Calculations on gaseous SnCl(OEt) (name: chloro(ethoxo)tin) with ωB97X-D3(BJ) yield a vibrational zero-point energy of 1.949 eV.

Calculations on a Zn atom (with a share of the trapped electrons; neighbours O at 2.00, 2.05 and 2.46 Å; nearest metal Zn at 2.51 Å; 1.84 Å from the defect) at an O vacancy (charge 0; the missing O was bonded to 2 In and 2 Zn; nearest metals Zn at 1.7 Å, Zn at 1.8 Å, In at 2.4 Å, In at 2.7 Å and Zn at 2.7 Å) in non-crystalline In–Ga–Zn oxide with [In]:[Ga]:[Zn] = 5:1:3 with r2SCAN (remark: not checked against measurements; a learned potential made the glass; with the core hole its sign may differ) yield an initial-state Zn 1s core-level binding energy shift relative to the Zn average in the defect-free film of 1.03 eV and an initial-state Zn 1s core-level binding energy shift relative to the same atom in the defect-free structure of 0.38 eV.

Calculations on Cu_Al at the (110) APB in IrAl (space group Pm$\bar{3}$m, #221) (R = 1/2[1$\bar{1}$1], after in-plane sliding away from the ideal structure) with RPBE on r²SCAN geometries (remark: not checked against measurements; the reference site may not be converged) yield a ΔE$_{seg}$ (site adjacent to the fault plane, nearest position, negative = segregation favored) of 0.678 eV and a ΔE$_{seg}$ (most favorable site near the fault, negative = segregation favored) of 0.356 eV.

With harmonic transition-state theory on r²SCAN+rVV10//rev-vdW-DF2, we obtain for the decomposition of the AlF adsorbate to Al and F adatoms on molybdenum (321) (remark: the same calculation in rev-vdW-DF2 missed its lab check on barriers) a log10 of the forward rate coefficient in s⁻¹ at 200 °C of 7.9, a log10 of the forward rate coefficient in s⁻¹ at 300 °C of 8.6, a log10 of the forward rate coefficient in s⁻¹ at 400 °C of 9.1, a 300 °C reverse rate constant per site at unit coverages, log10(k/s⁻¹) of 6.6 and a log10 γ at 300 °C, γ = reaction probability per gas-surface collision of 0.0.

Calculations on the band of the bend of OH bonded to two Hf (mixed with the Hf-O stretch of OH bonded to two Hf; the 2nd highest in wavenumber of 3 such; one mode per cell) at the reacting site before the step O-HfCl3* + H2O → O-HfCl2(OH)* + HCl (earlier: HfCl4 binds at O-H and loses Cl as HCl) on hydroxylated monoclinic HfO$_{2}$($\bar{1}$11) with terminal and bridging OH densities of 2.3 and 2.3 nm⁻² respectively (simulation cell of 1.3 nm²) with PBEsol (remark: not checked against measurements; less sure, as it couples to atoms that were held; rough, from few k-points) yield an IR intensity per cell summed over both in-plane directions of 82 km/mol.

Calculations on the reaction MoO2(acac)2 → MoO2(acac)* + acac* (MoO2(acac)2 = bis(acetylacetonato)dioxomolybdenum) on bare tungsten(110) (1.48 nm² supercell, gas pressure 10 Pa) with transition-state theory on optB88-vdW//r²SCAN+rVV10 (remark: r2SCAN+rVV10 missed its lab check on sticking probabilities; a higher saddle may lie on the way; other bonds change too; the adsorbed molecule has a nearly broken bond; the product can fall back, so it assumes a further step that takes 1 s; with estimated vibrations) yield a log₁₀ of the net reaction rate per surface site (s⁻¹) at 150 °C, side reactions ignored of 3.5, a log₁₀ of the net reaction rate per surface site (s⁻¹) at 250 °C, side reactions ignored of 2.6, a log₁₀ of the net reaction rate per surface site (s⁻¹) at 350 °C, side reactions ignored of 1.9 and a log₁₀ of the net reaction rate per surface site (s⁻¹) at 450 °C, side reactions ignored of 1.5.

Calculations on an In atom (bonded to 5 O; 3.84 Å from the defect) at an O vacancy (charge +2; the missing O was bonded to 1 In, 1 Ga and 2 Zn; nearest metals In at 2.3 Å, Zn at 2.4 Å, Zn at 2.5 Å, Ga at 3.1 Å and Zn at 3.2 Å) in non-crystalline In–Ga–Zn oxide with [In]:[Ga]:[Zn] = 4:1:1 with r2SCAN (remark: such values missed their lab check, which had only other elements; a learned potential made the glass; includes a lasting rearrangement of the glass) yield a nuclear quadrupole interaction constant C_Q(¹¹⁵In) of 86 MHz and an asymmetry η$_{Q}$ of the quadrupole coupling tensor of 0.55.

Calculations on an O atom (neighbours Ga at 1.85 Å (which has 4 O), Ga at 1.87 Å (3 O), Zn at 2.03 Å (4 O); 2.32 Å from the defect) at an O vacancy holding one H (charge -1; as H on metal; the missing O was bonded to 1 In, 1 Ga and 2 Zn; nearest metals Zn at 1.9 Å, Zn at 2.1 Å, In at 2.7 Å, Ga at 2.7 Å and Zn at 3.1 Å) in non-crystalline InGaZnO$_{4}$ with r2SCAN (remark: not checked against measurements; a learned potential made the glass; metals trap two of the electrons, and in HSE06 such forms are almost never as stable as charge +1; without the cell's charged background, about 0.2 eV higher per unit of positive charge; with the core hole its sign may differ) yield an initial-state O 1s core-level binding energy shift relative to the O average in the defect-free film of -0.16 eV and an initial-state O 1s core-level binding energy shift relative to the same atom in the defect-free structure of -0.62 eV.

Calculations on a substitutional F impurity at the C site in beta-SiC (lowest formation energy configuration for each q) with r2SCAN (remark: not checked against measurements) yield an algebraically smallest eigenvalue of P$_{ij}$, the elastic dipole tensor, in the +1 charge state with E$_{F}$ at the valence-band edge (positive if the crystal expands) of -3.6 eV, a middle eigenvalue of the elastic dipole tensor, charge state +1, E$_{F}$ at the valence band maximum (positive for lattice expansion) of 6.6 eV and a largest principal value of the elastic dipole tensor in charge state +1 with the Fermi level at the VBM (positive for lattice expansion) of 17.0 eV.

Calculations on solid In2(dmae)2(Me)4 (molecular crystal, space group Pccn, 4 formula units per primitive cell) with rev-vdW-DF2 yield an average In–O bond length of 2.228 angstrom, an average In–C bond length of 2.179 angstrom, an average In–N bond length of 2.570 angstrom, a shortest intermolecular carbon–hydrogen contact distance of 2.78 angstrom, a shortest nonbonded H...H distance between molecules of 2.25 angstrom and a shortest nonbonded C...C distance between molecules of 3.73 angstrom.

Calculations on the surface dissociation step Ti(NH$_{2}$)I$_{4}$* + * → Ti(NH$_{2}$)I$_{3}$* + I* on N/Ti-terminated TiN(100) with RPBE//rev-vdW-DF2 yield a barrier height from the adsorbed reactant to the transition state of 0.24 eV.

Calculations on an O dangling bond (backed by one Si) near the interface of SiO2 on Si(001) under 1.5% biaxial compression (5.4 Å into a-SiO$_{2}$ from interface 1 (E$_{F}$ = E$_{VBM}$ of Si, μ set by H$_{2}$ molecules)) with HSE06 (remark: one site in one model; a nearby site is lower; a lower state of another sort isn't counted; not checked against measurements) yield a formation energy relative to the H-passivated site (q = -1) of 2.96 eV.